Calculated properties

At the r2SCAN+rVV10 level, the reaction SiCl4 → SiCl3* + Cl* on a-HfO₂ (6.7 OH/nm²) (A = 1.19 nm² per cell) (remark: not checked against measurements; one patch of a glass that a learned potential made) shows a reaction energy from the separated reactants to the adsorbed products of -1.29 eV.